Simulation summary

Calculations on FeNaBr$_4$ (#19) with r2SCAN+rVV10 yield an energy to give off solid Br of 0.59 eV per Br atom and a mass that the first step gives off as Br of 6.7 %.

With r2SCAN+D4, we obtain for YSBr (#59) an energy to give off solid Br of 2.24 eV per Br atom and a mass that the first step gives off as Br of 19.9 %.

Calculations on PdBa$_2$Br$_2$ (#164) with optB86b-vdW (remark: the crystal is unstable) yield an energy to give off solid Br of 2.49 eV per Br atom.

Calculations on GaTeBr (#58) with r2SCAN+D4 yield an energy to give off solid Br of 1.12 eV per Br atom and a mass that the first step gives off as Br of 19.2 %.

Calculations on ThSeBr2 (C2/m) with rev-vdW-DF2 (remark: the crystal is unstable) yield an energy to give off solid Br of 1.38 eV per Br atom.

With r2SCAN+D4, we obtain for La$_3$TeS$_2$Br$_3$ (#11) (remark: the crystal is unstable) an energy to give off solid Br of 2.33 eV per Br atom.

Calculations on AsSBr (#14) with r2SCAN+D4 yield an energy to give off solid Br of 0.64 eV per Br atom and a mass that the first step gives off as Br of 42.8 %.

Calculations on AcTeBr (#62) with r2SCAN+D4 yield an energy to give off solid Br of 2.94 eV per Br atom and a mass that the first step gives off as Br of 18.4 %.

Calculations on CsPdBr3 (Pm-3m) with r2SCAN+rVV10 yield an energy to give off solid Br of 0.73 eV per Br atom and a mass that the first step gives off as Br of 33.4 %.

Calculations on InMgBr$_3$ (#62) with r2SCAN+rVV10 yield an energy to give off solid Br of 1.46 eV per Br atom and a mass that the first step gives off as Br of 21.1 %.

Calculations on KC$_8$Br (#65) (species: Br) with r2SCAN+rVV10 yield an energy to give off solid Br of 3.55 eV per Br atom and a mass that the first step gives off as Br of 37.1 %.

With r2SCAN+rVV10, we obtain for cubic BiAgCs$_2$Br$_6$ an energy to give off solid Br of 0.92 eV per Br atom and a mass that the first step gives off as Br of 7.5 %.